Computed values

Sc2Au3Ag (space group P4mm) was studied in optB88-vdW, where its electronic DOS in a window of about ±0.4 eV centered on the Fermi energy equals 0.369 states/eV per atom.